{"formula": "monoclinic NbLaS4", "sg": "C2/c", "xc": "evGW0@r2SCAN", "computed Eg [eV]": 1.33}
{"formula": "cubic CdAu2Ti", "sg": "Fm-3m", "xc": "HSE12s", "computed Eg [eV]": 0.00}
{"formula": "trigonal Al2ScSi2", "sg": "P-3m1", "xc": "DFT-PBEsol", "computed Eg [eV]": 0.00}
{"formula": "rhombohedral AlKC2O6", "sg": "R-3", "xc": "hybrid DFT (HSE06)", "computed Eg [eV]": 6.77}